Calculated properties

According to r2SCAN, a (110)-oriented half-Heusler SnNiTh surface (outermost layer SnNiTh, subsurface SnNiTh) has a calculated E_gap at the surface of 0.00 eV.